We ran DFT-PBEsol on a (1 1 0) slab of tetragonal ordered In$_{0.5}$Al$_{0.5}$Bi in I-42d, #122 (4.6 Å film) and found that its CBM depth below vacuum is 3.7 eV.
When a (0 0 1) slab of orthorhombic CaPb$_4$S$_5$ in Immm, #71 (10.4 Å film) is calculated with DFT-PBEsol, the CBM depth below vacuum is 3.8 eV.
When a freestanding sheet of orthorhombic YTeBr in Pmmn, #59 (1 layer) is calculated with r²SCAN+D3(BJ), the CBM depth below vacuum is 4.0 eV.
When a sheet of GeAs2Te4 in R-3m (2 layers) is calculated with DFT-HSE06, the CBM depth below vacuum is 4.2 eV.
We ran r²SCAN+D3(BJ)-ATM on a (0 1 0) slab of orthorhombic K$_2$CdO$_2$ in Pbcn, #60 (6.1 Å film) (remark: doubtful: the cells may differ in a second way, such as a distortion that only some of them made, so their differences needn't come from the stated change) and found that its CBM depth below vacuum is 1.6 eV.
We ran HISS on a (0 1 0) slab of rhombohedral HNiOCl in R3m, #160 (8.1 Å film) and found that its CBM depth below vacuum is 3.1 eV.
When a (1 0 0) slab of orthorhombic KPdH in Cmcm, #63 (8.2 Å film) is calculated with DFT-HSE06, the CBM depth below vacuum is 2.5 eV.
When a sheet of Sn2WMo2S10 in Cm (2 layers) is calculated with GAM, the CBM depth below vacuum is 5.3 eV.
We ran HSE06+D3(BJ) on a freestanding sheet of monoclinic Al$_3$B$_5$N$_5$P$_3$ in Cm, #8 (1 layer) (remark: doubtful) and found that its CBM depth below vacuum is 3.7 eV.
When a (1 0 0) slab of monoclinic KTlS in P2$_1$/m, #11 (5.6 Å film) is calculated with DFT (LDA), the CBM depth below vacuum is 2.2 eV.
We ran r²SCAN+rVV10 on a sheet of ZrTeS4 in P2/m (1 layer) and found that its CBM depth below vacuum is 4.8 eV.
When a (11-20) slab of trigonal Ca$_2$MgO$_3$ in P-3m1, #164 (4.9 Å film) is calculated with DFT-HSE06, the CBM depth below vacuum is 1.6 eV.
When a (1 0 0) slab of orthorhombic RbAgO$_2$ in Cmcm, #63 (11.6 Å film) is calculated with HISS, the CBM depth below vacuum is 2.6 eV.
We ran r²SCAN+rVV10 on a (1 1 0) slab of tetragonal magnesium acetylide in P4$_2$/mnm, #136 (13.9 Å film) and found that its CBM depth below vacuum is 4.0 eV.
We ran DFT-PBEsol on a (10-10)-oriented film of Cs$_2$CaCdI$_6$ (about 7 Å thick) and found that its CBM depth below vacuum is 2.8 eV.
When a (0 1 0) slab of orthorhombic KNaPdS$_2$ in Cmc2$_1$, #36 (22.0 Å film) is calculated with HISS, the CBM depth below vacuum is 2.9 eV.